First-principles data

[PBEsol] Ti4Cr3N7 in I4mm, No. 107 (remark: not the ground state): density of states within about 0.4 eV of the Fermi level = 0.529 states/eV per atom, spin polarisation near the Fermi level = 22.46 %, largest spin moment on one atom = 2.114 μB